amorphous SiO2 with 4.1 OH per nm², B atom (in BCl; bonded to Cl, and to 2 O of the surface) of the adsorbed product of the step O-H* + O-BCl2* → (O)2BCl* + HCl (earlier: BCl3 binds at O-H and loses Cl as HCl), coverage 0.69 per nm²; HSE06 ΔSCF on r²SCAN+rVV10 geometries (remark: not checked against measurements; one small patch, and a learned potential made the glass; the surface is metastable, as it has a lower form; the product may have lower forms); B 1s XPS peak shift in binding energy, referenced to B with 3 bonded Cl neighbours in BCl$_{3}$ vapour: -0.87 eV
h-BN (space group P63/mmc), vacancy of B, at the measured lattice, charge -3, atom: B with 3 N at 1.39 to 1.48 Å, 3.4 Å from the defect; r²SCAN ΔSCF (remark: such values missed their lab check, which had only other elements); B 1s binding energy shift with respect to the pristine bulk: -2.87 eV; initial-state contribution to the B 1s core-level shift relative to the perfect crystal: -2.82 eV; final-state contribution to the B 1s core-level shift relative to the perfect crystal: -0.05 eV
4H-SiC, nearest-neighbor As$_{Si}$–B$_{C}$ pair, 4H polytype, charge 0, on the C site with 4 Si at 1.89 Å and the Si site with 4 C at 1.89 to 1.90 Å, atom: B with 3 Si at 1.92 to 1.93 Å and 1 As at 1.93 Å, part of the defect; PBEsol ΔSCF on r²SCAN geometries (remark: such values missed their lab check, which had only other elements); B 1s core-level shift with respect to B_Si in the -1 charge state: -2.46 eV